α-cristobalite SiO2(101) surface with 4.9 single silanol groups/nm², reaction O-Zr(C5H5)(NMe2)2* + H2 → O-ZrH(C5H5)(NMe2)* + HNMe2 (co-reactant's ligand exchange; following O-H* + ZrCp(NMe2)3 → O-Zr(C5H5)(NMe2)2* + HNMe2; the grafted Zr is bonded to one O of the surface), 1.63 nm² supercell by HSE06-D3(BJ)//r2SCAN+rVV10 with a ωB97M-V cluster correction (remark: not checked against measurements) → adsorption energy before reaction (negative if bound) -0.10 eV
Si(110), with one H on each top Si atom, etch step (*Si)(*SiH)Si(OH)2 + H2O(g) → (*Si)Si(OH)3 + *SiH2 (H2O breaking the Si-Si chain bond; once the site has reacted with 1 H2O), 1.25 nm² cell by HSE06-D3(BJ)//r2SCAN+rVV10 (remark: not checked against measurements) → adsorption energy before reaction (negative if bound) -0.46 eV, reaction energy (from the separated reactants to the product) -0.19 eV